Simulation summary

* S on As's site with added H near the interface of Al2O3 on As-terminated In0.5Ga0.5As(001), 4.0 Å into the In0.5Ga0.5As from interface 1, the upper As-terminated (001) face of In0.5Ga0.5As against Al2O3: TASK (remark: one site in one model; a metastable level in HSE06; its depth differs with its charge; the same calculation in HSE06 missed its lab check) ε(+2/+1) − E_VBM, In0.5Ga0.5As 0.70 eV
* amorphous In-Ga oxide (In:Ga = 1:1), O atom (bonded to 3 Ga; 3.12 Å from the defect) at an O vacancy (charge 0; the missing O was bonded to 1 In and 2 Ga; nearest metals Ga at 1.5 Å, In at 1.6 Å, Ga at 2.6 Å, Ga at 3.3 Å and In at 3.4 Å): DFT-r2SCAN (remark: such values missed their lab check; a learned potential made the glass) C_Q (e²qQ/h) of ¹⁷O 4.64 MHz, EFG asymmetry parameter η 0.51
* ScF3(100) at its sixfold site, reaction ScBr* + F* + SiBr4(g) → ScBr2* + SiFBr3(g) at a top Sc atom (originally bonded to 6 F), 1.62 nm² cell: r2SCAN+rVV10 (remark: not checked against measurements) ΔE of ligand uptake -0.57 eV
* Ga DB (N_3 back-bonds) with added Cl, SiO2 on polar Al0.25Ga0.75N, near-interface, 0.6 Å deep in Al0.25Ga0.75N, measured from interface 1, its cation face (0001) adjoining SiO2: DFT-HSE06 (remark: one site in one model; the passivant also bonds to other atoms) net spin moment of the cell at charge -2 0.00 Bohr magnetons, nearest-neighbour distance of the Cl atom (Cl–Ga), q = -2 2.478 angstrom, IAO charge of the Cl atom, charge state -2 -0.15 e